Computed values

1. CH3C* decomposition to CH3* and C* over Si/Ti-terminated TiSi2(131) (C54 phase, a < b < c): r2SCAN+rVV10//rev-vdW-DF2 (remark: the same calculation in rev-vdW-DF2 missed its lab check; the surface itself rearranges) activation barrier from the adsorbed reactant 1.44 eV
2. aqueous cleavage of the In-O bond of In(OH)2(H2O)-OGa(OH)2(H2O) (a cluster model of an oxide of In, Ga, Zn or Sn, such as IGZO or ITO) by H2O2 (keeping its O-O bond), plus 3 explicit H2O, etchant conc. 1 M, route beginning with attachment of the incoming group to the metal: ωB97M-V/SMD//B3LYP-D4 (remark: this method missed its lab check; includes the metal's uptake of water; the metal may hold too few waters; forms with a further bridge, which can be much lower, were left out) electronic energy of the product complex relative to the separated reactants -82.4 kJ/mol
3. MoO2Cl2 adsorbed on hydroxylated monoclinic ZrO2(-111), with 4.5 bridging OH per nm², coverage 0.75 per nm², intact: RPA@PBEsol//r2SCAN+rVV10 (remark: not checked against measurements; a bond of the surface opens) adsorption energy (negative if bound) -2.40 eV
4. bare anatase TiO2(101), ordered monolayer of the carboxylic acid C5H10O2 (R-COOH → RCOO* + H*, R = butyl, H* on a surface anion), 3.45 molecules per nm², 2 per cell: r2SCAN+rVV10 on rev-vdW-DF2 geometries (remark: this kind of calculation missed its lab check; such changes were mostly too negative) change in work function on coating (the step in the vacuum level, with no band bending) -1.23 eV
5. clean (0001) facet of Ru, reaction HfCp(NMe2)3 → Hf(C5H5)(NMe2)2* + NMe2* (HfCp(NMe2)3 = (cyclopentadienyl)tris(dimethylamido)hafnium) at a full inhibitor layer of butylamine (bound by BuNH2 → C4H10N* + ½ H2; 2.5 per nm²), lateral cell area 1.57 nm², under 10 Pa of gas: transition-state theory on optB88-vdW//r2SCAN+rVV10 (remark: not checked against measurements; an unconfirmed saddle; the inhibitors move aside, over an unknown barrier; with estimated vibrations) log10 of the rate constant of the reaction from the adsorbed state in s⁻¹ (250 °C) -14.5
6. amorphous InGaZnO4 (cooled at 270 K/ps), O atom (bonded to 2 Ga and 1 Zn at 1.82 to 2.12 Å), defect-free, quenched sample 7: HSE06 on r2SCAN geometries (remark: such values missed their lab check; a learned potential made the glass) quadrupole coupling C_Q of ¹⁷O 5.36 MHz
7. dissociation of adsorbed SiCl3 into adsorbed SiCl2 and an adsorbed Cl atom on Si-terminated MnP-type RhSi(011) (axes b < a < c): RPBE//rev-vdW-DF2 (remark: not checked against measurements) reaction energy (each species adsorbed separately) -0.79 eV
8. ditungsten nitride [#141], cell and coordinates from the r²SCAN meta-GGA: r2SCAN+SOC + Boltzmann transport with a constant mean free path (remark: not checked against measurements; the lattice has imaginary phonons at 295 K in one or more functionals) transverse orbital magnetoresistance Δρ/ρ (averaged over three axes, with field times mean free path at 100 T nm) 0.98 %, transverse orbital magnetoresistance Δρ/ρ (averaged over three axes, with field times mean free path at 1000 T nm) 38 %, longitudinal orbital magnetoresistance Δρ/ρ (averaged over three axes, with field times mean free path at 100 T nm) 0.48 %, longitudinal orbital magnetoresistance Δρ/ρ (averaged over three axes, with field times mean free path at 1000 T nm) 16 %
9. complex of MoCl3 with CH3Cl produced in the gas-phase abstraction reaction between MoCl4 and CH3, 2S + 1 = 4: ωB97X-D3(BJ) entropy at 298 K and 1 bar relative to the separated reactants -122.6 J/(mol K), total Hirshfeld charge on the first reactant's atoms -0.16 e, net spin population on the first reactant's atoms 2.98
10. rutile stannic oxide, vacancy–H defect pair (v_Sn–H_i), ground-state configuration in each charge state: DD-r2SCAN (remark: not checked against measurements) relaxation volume (charge -2, Fermi level at the valence band top) 6.5 Å³, relaxation volume (charge -2, Fermi level at the conduction band bottom) -10.7 Å³
11. hexagonal lanthanum(III) oxide [#164], H–H defect pair (H_i–H_i), charge -1, spin 1/2, about C2 symmetry, nucleus: H with 6 O at 2.55 to 2.56 Å and 6 La at 2.63 to 2.66 Å, part of the defect, 3.96 Å from the atom with the most spin: PBEsol on HSE06 geometries (remark: this charge is never the stable one) isotropic ¹H hyperfine coupling a 2.72 MHz, axial ¹H hyperfine coupling b (A∥ = a + 2b) 0.99 MHz, net spin on the atom (in its Voronoi cell) 0.002 electrons
12. rutile-type TiO2 with 1 Al on the Ti sublattice and 1 F on the O sublattice per 8-formula-unit cell, fully strained single-domain (101) epilayer on SnO2, lowest-energy configuration sampled, SG P1, axes as in ideal rutile, at 0 K and constant strain: PBEsol (remark: the same calculation in r2SCAN+rVV10 missed its lab check; for one orientation of the dopants; the cell is polar, so this may be a frozen ferroelectric's response; undoped rutile TiO2 comes out much too soft) permittivity between fields of ±1 MV/cm (normal to the film) 89.1, polarization induced by 1 MV/cm (normal to the film, in the stiffer sense) 7.68 μC/cm², energy density stored at 1 MV/cm (normal to the film, in the stiffer sense) 3.81 J/cm³
13. Mo adatom on Al-terminated A15 Mo3Al(110), bulk-truncated surface, most stable termination: PBEsol (remark: not checked against measurements; this ideal face wouldn't be stable in equilibrium) effective formation energy (against the bulk, stoichiometric crystal at 300 °C) 1.10 eV
14. AsH3 on β-Si3N4(0001) with surface coverages of 6.0 NH2/nm² and 6.0 NH/nm², non-dissociative adsorption, θ = 0.67 nm⁻²: HSE06-D3//r2SCAN+rVV10 (remark: not checked against measurements) adsorption energy (negative if bound) -0.33 eV
15. otherwise adsorbate-free Si(001)-(2×1), reaction BCl* → B* + Cl* (decomposition of an adsorbed fragment; the group's Cl moves to a surface Si atom that is bonded to its site) bridging neighbouring atoms of two dimers in one row (Si and Si), periodic surface cell, 2.36 nm²: r2SCAN+rVV10 (remark: the surface rearranged as it relaxed) Cl-Si distance at the transition state (a bond that the reaction forms) 2.30 Å, B-Cl distance at the transition state (a bond that the reaction breaks) 2.14 Å, lower bound on the transition state's imaginary frequency 184 cm-1
16. gas-phase dissociative electron attachment e⁻ + In(allyl)Me2 → In(allyl)Me⁻ + CH3: r2SCAN-D4//ωB97X-D3(BJ) (remark: not checked against measurements; a structure keeps a stray imaginary mode) thermochemical threshold energy at 0 K 0.76 eV